Calculated properties

Cu (111), bare, reaction [C4H9S]* + MoCl5 → Cl* + [C4H9S]MoCl4 at a full inhibitor layer of butanethiol (bound by BuSH → C4H9S* + ½ H2; 6.1 per nm²), less one molecule per cell,, cell footprint 1.48 nm² | r²SCAN+rVV10 | reacting Mo-S distance at the transition state: 3.29 Å | reacting Mo-Cl distance at the transition state: 2.42 Å | reacting Cl-Cu distance at the transition state: 2.30 Å
a-Ta2O5 with a surface OH coverage of 4.7 per nm², reaction [C4H9S]* + MoO2Cl2 → Cl* + [C4H9S]MoO2Cl at a full inhibitor layer of butanethiol (bound by BuSH + OH* → C4H9S* + H2O; 3.1 per nm²), less one molecule per cell,, cell footprint 1.27 nm² | r²SCAN+rVV10 (remark: one patch of a glass that a learned potential made; the slab has a lower form) | reacting Mo-S distance at the transition state: 2.62 Å | reacting Cl-Ta distance at the transition state: 3.71 Å | reacting Mo-Cl distance at the transition state: 2.36 Å | reacting S-Ta distance at the transition state: 2.48 Å
W (110), bare, reaction [S]* + MoCp2H2 → H* + [S]MoH(C5H5)2* (MoCp2H2 = bis(cyclopentadienyl)dihydridomolybdenum) at a full inhibitor layer of butanethiol (bound by BuSH → C4H9* + S* + ½ H2; 2.7 per nm²), cell footprint 1.48 nm² | r²SCAN+rVV10 (remark: a spectator ligand has slipped on or left its metal) | reacting Mo-S distance at the transition state: 2.48 Å | reacting Mo-H distance at the transition state: 1.93 Å | reacting H-W distance at the transition state: 2.19 Å | reacting S-W distance at the transition state: 2.49 Å